Computed values

compound; space group; system; functional; remark; result
gaseous Ag(CNMe); -; name: (methyl isocyanide)silver; B2GP-PLYP-D3(BJ)//ωB97X-D3(BJ); not checked against measurements; "vertical ionization potential 5.67 eV; adiabatic ionization energy 5.40 eV; electron affinity at the fixed neutral geometry 0.14 eV; adiabatic electron affinity (optimised anion fragmented but still loosely held together) 1.33 eV; vertical detachment energy of the anion (weakly bound fragments) 1.59 eV"
undercoordinated Si atom with three O neighbours near the interface in model 4 of SiO₂ on Si(001); -; 3.8 Å into the amorphous SiO2 from interface 1, total charge 0, reaction: Si• + H2 → Si-H + H; RPBE + transition-state theory with a kT/h prefactor; "one path at one site in one model; the same calculation in HSE06 missed its lab check"; "log10(kf/s⁻¹) with zero-point energy correction at 125 °C 8.0; log10(kf/s⁻¹) with zero-point energy correction at 400 °C 10.2"
gas-phase dissociative ionization e⁻ + BMe2(SMe) → BMe(SMe) + CH3⁺ + 2 e⁻; -; -; B2GP-PLYP-D3(BJ)//ωB97X-D3(BJ); not checked against measurements; reaction threshold energy from thermochemistry at 0 K 14.00 eV
amorphous InGaZnO4 of low density (4.75 g/cm³); -; "O atom (bonded to 2 In and 1 Ga; 3.01 Å from the defect) at an O vacancy holding one H (charge +1; as H on metal; the missing O was bonded to 3 In; nearest metals In at 2.2 Å, In at 2.2 Å, In at 3.0 Å, Zn at 3.2 Å and In at 3.7 Å)"; LAK on r2SCAN geometries; "such values missed their lab check; a learned potential made the glass"; ¹⁷O quadrupole coupling constant (C_Q) 4.60 MHz
B-Nb₂O₅; -; Si dopant on a Nb site, in the growth that favours it most, with chemical potentials relative to the elements of -6.86 eV for Si and -7.36 eV for Nb; r2SCAN with HSE06 band edges; not checked against measurements; "defect formation energy of the +3 charge state for EF at the valence band edge -1.59 eV; defect formation energy of the +2 charge state for EF at the valence band edge 0.70 eV; defect formation energy of the +1 charge state for EF at the valence band edge 2.10 eV; defect formation energy of the 0 charge state for EF at the valence band edge 3.30 eV; defect formation energy of the -1 charge state for EF at the valence band edge 4.54 eV; energy of defect formation with the Fermi level at the gap centre 2.51 eV"
amorphous oxide with a metal composition of In:Ga:Zn = 1:3:6; -; "O atom (bonded to 2 Ga and 1 Zn; 2.82 Å from the defect) at an O vacancy holding two H (charge 0; as two H on metals; the missing O was bonded to 1 In, 1 Ga and 1 Zn; nearest metals Ga at 2.2 Å, Zn at 2.2 Å, In at 2.3 Å, Zn at 3.3 Å and Zn at 3.5 Å)"; r2SCAN; "such values missed their lab check; a learned potential made the glass"; "¹⁷O quadrupole coupling constant (C_Q) 4.36 MHz; asymmetry parameter of the nuclear quadrupole interaction 0.53"
surface decomposition of AlClI* to AlI* + Cl* on the Al termination of θ-CuAl₂(001); -; -; rev-vdW-DF2; this method missed its lab check; energy barrier for the surface reaction from the adsorbed initial state 0.35 eV
B4C; Cm; Cl on C's site, on the 2a site with 4 B neighbours at a mean 1.56 Å; r2SCAN with HSE06 band edges; "the carriers may be the host's own; a further charge may be stable"; lowest stable charge state q -2 e